DFT results

* (100)-oriented CrBO4 surface (space group I-4), 4.6 Å thick layer: PBEsol+DMFT maximum long-time d-shell magnetic moment in the paramagnetic phase 1.005 μ_B, instantaneous d-shell moment (maximum over sites) 1.810 μ_B, mass enhancement factor 3.385